DFT results

crystal, case, functional, remark, "vacancy-mediated migration barrier of substitutional Sc on Rh sites along [-101], as an Sc–vacancy pair [eV]", "vacancy-mediated migration barrier of substitutional Sc on Rh sites along [1-21], as an Sc–vacancy pair [eV]", "Em(Sc_i) along [-101], interstitial or interstitialcy [eV]", "Em(Sc_i) along [1-21], interstitial or interstitialcy [eV]"
Sc diffusion along the coincidence-site-lattice interface between Rh(111) and O-terminated α-quartz SiO2(0001), "matched at 13:4 surface cells, rotated by 13.9°, SiO2 strained by -1.5% and -1.5%", RPBE, "the same calculation in r2SCAN missed its lab check; an idealized interface; metastable, as the host can rebuild around the defect", 2.05, 2.05, 1.49, 1.49